| Formula | Symmetry | Functional | Remark | Result |
|---|---|---|---|---|
| SnGe9Si2 | P-4m2 | PET-OMAD-S (machine-learned potential) | - | elastic constant C44 44.96 GPa; Poisson's ratio (Hill average) 0.261; Vickers hardness (empirical estimate) 5.557 GPa; longitudinal speed of sound in a polycrystal 4.793 km/s; transverse speed of sound in a polycrystal 2.724 km/s; elastic Debye temperature 316.5 K |
| MnRu2In3 | P4/mmm | DFT-PBEsol | - | elastic constant C44 88.78 GPa; Poisson's ratio (Hill average) 0.309; longitudinal speed of sound in a polycrystal 4.748 km/s; transverse speed of sound in a polycrystal 2.497 km/s; elastic Debye temperature 327.9 K |
| ScRu2As2 | I4/mmm | PET-MAD-S 1.6 (machine-learned potential) | - | elastic constant C44 35.89 GPa; Poisson's ratio (Hill average) 0.337; longitudinal speed of sound in a polycrystal 5.210 km/s; transverse speed of sound in a polycrystal 2.582 km/s; elastic Debye temperature 337.5 K |
| MnAl2TiO6 | R3 | hybrid DFT (HSE06) | not the ground state | elastic constant C44 92.25 GPa; largest spin moment on one atom 4.310 μB; Poisson's ratio (Hill average) 0.291; longitudinal speed of sound in a polycrystal 8.955 km/s; transverse speed of sound in a polycrystal 4.859 km/s; elastic Debye temperature 762.6 K |